Simulation summary

| Formula | System | Functional | Remark | Formation energy at charge -1 [eV] |
|---|---|---|---|---|
| chlorine interstitial (Cl_i) in amorphous In₂O₃ | mean over sites, Fermi level at the conduction band minimum, against ½Cl2 | HISS | a learned potential made the glass; not checked against measurements | -0.76 |